1. pseudomorphic Co overlayer on clean TiC(100): r²SCAN+rVV10 (remark: this method missed its lab check on wetting) Eb(1 ML) = (E_slab + N E_atom − EML/slab)/N 3.71 eV
2. beta-Si3N4 (P63/m), interstitial N, net spin 1 μB at charge -2 and 0 μB at charge -3, in a metastable form at charge -2: HISS (remark: one charge is never the lowest (negative U); an unsure charge correction; such values missed their lab check) emission linewidth at 0 K for electron capture by the -2 charge state 0.66 eV, emission FWHM at 0 K for hole capture in charge state -3 0.64 eV
3. a-Si₂N₂O (NH₂: 1.7 nm⁻², OH: 3.4 nm⁻², NH: 3.4 nm⁻²), reaction O-H* + BCl3 → O-BCl2* + HCl, in-plane cell area 1.18 nm², pressure of the gas 10 Pa: transition-state theory on r²SCAN+rVV10 (remark: this method missed its lab check on sticking probabilities; a lower path may exist; a proton moves first, over the path's highest saddle; its edge-sharing tetrahedra may be unusually reactive; one patch of a glass that a learned potential made; the slab has a lower form) log10 of the reaction probability at 250 °C 0.0
4. substrate-free ultrathin film of anatase-type TiO₂ (parent space group I41/amd, (001) orientation, 6 cation layers), (2×2) cell, 3 HF(ads)/57 Å² on each side: LDA on r²SCAN+rVV10 geometries (remark: not checked against measurements; sensitive to the arrangement of H) absolute vacuum-level difference between the two surfaces 0.00 eV
5. fcc Cu(111) / fluorite PtAl2(110) junction, stack order bottom → top, 14:3 coincidence-lattice match, strained by at most 2.4%, twist angle 4° between consecutive crystals' close-packed rows: PBEsol + Landauer transport (remark: the same calculation in r2SCAN missed its lab check on sharp joins of pure metals; an idealized interface) ASR (area-specific resistance) 0.440 fΩ m², mean electron reflection probability for incidence from the lower Cu 38.9 %, R̄ (incident from the upper PtAl₂) 21.2 %, Landauer conductance divided by cross-sectional area 0.6828 ×10¹⁵ S/m²
6. a shorted capacitor of tetragonal (P4mm) PbTiO3 (001) between SrO-ended SrRuO3(001) electrodes, 21 cation planes thick, ending in TiO2, cubic perovskite SrRuO3 strained to fit the film, abrupt single-domain model: PBEsol on r²SCAN+rVV10 geometries (remark: not checked against measurements; sensitive to spin; carriers spilled into the film in r2SCAN+rVV10, so barriers and fields reflect a pinned band edge, not the interface) out-of-plane internal field E_int in the film (positive if parallel to the polarization) -3.6 MV/cm
7. bare Pt(111) surface, one impact of a neutral 4 eV Xe atom, incidence angle 45° from the surface normal, impact parameters 1.72 and 1.99 Å to two top-layer Pt atoms, slab at 0 K, depth measured from the topmost host atom, positive inward: r²SCAN molecular dynamics (remark: one trajectory, not a mean) instantaneous penetration depth of the projectile at 1.3 fs -4.32 Å, instantaneous penetration depth of the projectile at 27.2 fs -3.86 Å, instantaneous penetration depth of the projectile at 53.7 fs -3.40 Å, instantaneous penetration depth of the projectile at 80.2 fs -2.93 Å, instantaneous penetration depth of the projectile at 107.3 fs -2.49 Å, instantaneous penetration depth of the projectile at 136.7 fs -2.15 Å
8. gas-phase reaction [SiCl2]2 → 2 SiCl2: r²SCAN-D4//PBE0-D3(BJ) (remark: not checked against measurements) ΔH_298K of dissociation 103.2 kJ/mol